DFT results

Calculations on the reaction Si-C + H2 → Si-H + H-C of one molecule with one Si-C bond in hydrogenated amorphous silicon carbonitride (SiCN:H) with 39% H (modelled as Si36N22C28H54) (at one 1.92 Å bond picked for a low transition state, with the attacked Si bonded to 2 N and 2 C, and the leaving C to 1 H and 3 Si at angles of 93°, 102° and 146° to the bond) with PBE0-D3(BJ) on r²SCAN+rVV10 geometries (remark: not checked against measurements; the glass is a bond-switching model) yield an energy of the pre-reaction complex relative to the gas-phase molecule and the bare glass of -0.14 eV. With r²SCAN on r²SCAN+rVV10 geometries, we obtain for the reaction Si-CH3 + HF → Si-F + CH4 of one molecule with one Si-CH3 bond in porous organosilicate glass (SiCOH) with two methyl groups to three Si (modelled as Si27C18O45H54) (at one 1.84 Å bond picked as typical, with the attacked Si bonded to 3 O and 1 C, and the leaving C to 3 H and 1 Si at angles of 111°, 111° and 111° to the bond) (remark: not checked against measurements; the glass is a bond-switching model) an energy of the pre-reaction complex relative to the gas-phase molecule and the bare glass of -0.20 eV. With PBE0-D3(BJ) on r²SCAN+rVV10 geometries, we obtain for the reaction Si-N + NH3 → Si-NH2 + H-N of one molecule with one Si-N bond in non-crystalline SiCN hydrogenated to 21 at.% H (cell formula Si₄₆N₃₂C₂₆H₂₈) (for a single 1.84 Å bond selected for its low transition-state energy, attacked Si coordinated by 1 N and 3 C, leaving N by 3 Si at 84° and 132° to that bond) (remark: not checked against measurements; the glass is a bond-switching model; this glass's gap and easiest reactions may be those of defects) an energy of the pre-reaction complex relative to the gas-phase molecule and the bare glass of -0.49 eV. Calculations on the reaction Si-O + H2 → Si-H + H-O of one molecule with one Si-O bond in fluorinated silicate glass (SiOF) containing 7 at.% F (Si₃₆F₈O₆₈ cell) (for one representative 1.62 Å Si–O bond, attacked Si coordinated by 4 O, leaving O by 2 Si, Si–O–Si angle 150°) with r²SCAN on r²SCAN+rVV10 geometries (remark: not checked against measurements; the glass is a bond-switching model) yield an energy of the pre-reaction complex relative to the gas-phase molecule and the bare glass of -0.05 eV. With PBE0-D3(BJ) on r²SCAN+rVV10 geometries, we obtain for the reaction Ge-S + H2O → Ge-OH + H-S of one molecule with one Ge-S bond in non-crystalline GeS₂ (breaking one 2.14 Å bond picked so that both TS and product lie low in energy, where the target Ge has 3 bonds to S and the outgoing S has 2 to Ge meeting at 100°) (remark: not checked against measurements; a learned potential made the glass) an energy of the pre-reaction complex relative to the gas-phase molecule and the bare glass of -1.41 eV. Calculations on the reaction Si-H + H2O → Si-OH + H2 of one molecule with one Si-H bond in hydrogenated silicon-rich silicon nitride (SRN, a-SiN:H, H atomic fraction 13%) represented by Si₅₂N₅₆H₁₆ (one representative scissile bond of 1.48 Å, first coordination shells: 1 H and 3 N around the attacked Si, 1 Si around the leaving H) with rev-vdW-DF2 on r²SCAN+rVV10 geometries (remark: not checked against measurements; the glass is a bond-switching model) yield an energy of the pre-reaction complex relative to the gas-phase molecule and the bare glass of -0.51 eV. With rev-vdW-DF2 on r²SCAN+rVV10 geometries, we obtain for the reaction Si-O + H2 → Si-H + H-O of one molecule with one Si-O bond in organosilicate glass (SiCOH) with one methyl group to each Si (modelled as Si22C22O33H66) (at one 1.63 Å bond picked for a low product, with the attacked Si bonded to 3 O and 1 C, and the leaving O to 2 Si at an angle of 135° to the bond) (remark: not checked against measurements; the glass is a bond-switching model) an energy of the pre-reaction complex relative to the gas-phase molecule and the bare glass of 0.35 eV. Calculations on the reaction P-O + HF → P-F + H-O of one molecule with one P-O bond in BPSG (Si₂₈B₆P₄O₇₅ model, Si:B:P = 14:3:2) (at one 1.57 Å bond picked for a low transition state and for a low product, with the attacked P bonded to 4 O, and the leaving O to 1 P and 1 Si at an angle of 151° to the bond) with rev-vdW-DF2 on r²SCAN+rVV10 geometries (remark: not checked against measurements; the glass is a bond-switching model) yield an energy of the pre-reaction complex relative to the gas-phase molecule and the bare glass of -0.59 eV. Calculations on the reaction Si-Si + HCl → Si-Cl + H-Si of one molecule with one Si-Si bond in hydrogenated amorphous silicon carbide (SiC:H) with 42% H (modelled as Si40C44H60) (at one 2.49 Å bond picked for a low product, with the attacked Si bonded to 1 H, 2 C and 1 Si, and the leaving Si to 3 C and 1 Si at angles of 98°, 107° and 135° to the bond) with PBE0-D3(BJ) on r²SCAN+rVV10 geometries (remark: not checked against measurements; the glass is a bond-switching model) yield an energy of the pre-reaction complex relative to the gas-phase molecule and the bare glass of 0.22 eV. Calculations on the reaction Si-O + NH3 → Si-NH2 + H-O of one molecule with one Si-O bond in Si₃₂C₁₆O₄₈H₃₂ model of organosilicate glass (SiCOH) in which one bridge in four is CH₂ (for cleavage of one 1.62 Å bond selected for a low transition-state energy, where the attacked Si has 4 O neighbors and the departing O has 2 Si neighbors, with an Si–O–Si angle of 162°) with r²SCAN+rVV10 (remark: not checked against measurements; the glass is a bond-switching model) yield an energy of the pre-reaction complex relative to the gas-phase molecule and the bare glass of -0.32 eV. With r²SCAN+rVV10, we obtain for the reaction Si-O + HF → Si-F + H-O of one molecule with one Si-O bond in SiO₂ (amorphous, Si:OH = 6:1, model formula Si₃₆O₇₅H₆) (for one representative 1.61 Å Si–O bond, attacked Si coordinated by 4 O, leaving O by 2 Si, Si–O–Si angle 156°) (remark: not checked against measurements; the glass is a bond-switching model) an energy of the pre-reaction complex relative to the gas-phase molecule and the bare glass of -0.25 eV. Calculations on the reaction Si-O + NH3 → Si-NH2 + H-O of one molecule with one Si-O bond in PSG with a cation fraction P/(P + Si) of 1/9 (model Si₃₂P₄O₇₄) (for one representative 1.62 Å Si–O bond, attacked Si coordinated by 4 O, leaving O by 2 Si, Si–O–Si angle 131°) with r²SCAN on r²SCAN+rVV10 geometries (remark: not checked against measurements; the glass is a bond-switching model) yield an energy of the pre-reaction complex relative to the gas-phase molecule and the bare glass of -0.03 eV.